Computed values

DFT-r2SCAN predicts that a-HfO$_{2}$ with a HfRu overlayer (remark: a learned potential made the glass; this method failed a lab check: effective work function on HfO₂) has an effective work function of 3.73 eV.

DFT-r2SCAN gives a-Al$_{2}$O$_{3}$ with a HfRu overlayer (remark: a learned potential made the glass; this method failed a lab check: effective work function on HfO₂) an effective work function of 3.64 eV.

DFT-r2SCAN predicts that a-Al$_{2}$O$_{3}$ with a Zr$_{3}$Si overlayer (remark: a learned potential made the glass; this method failed a lab check: effective work function on HfO₂) has an effective work function of 3.60 eV.

DFT-r2SCAN predicts that a-HfO$_{2}$ with a CoSr overlayer (remark: a learned potential made the glass; this method failed a lab check: effective work function on HfO₂) has an effective work function of 3.23 eV.

DFT-r2SCAN predicts that AuRh on amorphous HfO2 (remark: a learned potential made the glass; this method failed a lab check: effective work function on HfO₂) has an effective work function of 4.83 eV.

DFT-r2SCAN gives a-ZrO$_{2}$ with a Mn overlayer (remark: a learned potential made the glass; this method failed a lab check: effective work function on HfO₂) an effective work function of 4.20 eV.

DFT-r2SCAN gives W3Mo on amorphous ZrO2 (remark: a learned potential made the glass; this method failed a lab check: effective work function on HfO₂) an effective work function of 4.04 eV.

DFT-r2SCAN predicts that a-SiO$_{2}$ with a La$_{3}$Ir overlayer (remark: a learned potential made the glass) has an effective work function of 2.94 eV and a work function of the parted electrode of 2.58 eV.

DFT-r2SCAN predicts that a-HfSiO$_{4}$ with an AlW overlayer (remark: a learned potential made the glass; this method failed a lab check: effective work function on HfO₂) has an effective work function of 3.99 eV.

DFT-r2SCAN predicts that a-SiO$_{2}$ with an OsPt overlayer (remark: a learned potential made the glass) has an effective work function of 4.72 eV, a work function of the parted electrode of 5.15 eV and a unrelaxed work of separation of 0.303 J/m².

DFT-r2SCAN gives a-SiO$_{2}$ with a Ni$_{3}$Al overlayer (remark: a learned potential made the glass) an effective work function of 4.38 eV, a work function of the parted electrode of 4.47 eV and a unrelaxed work of separation of 0.751 J/m².

DFT-r2SCAN predicts that a-HfO$_{2}$ with a Pb$_{3}$Al overlayer (remark: a learned potential made the glass; this method failed a lab check: effective work function on HfO₂) has an effective work function of 3.75 eV.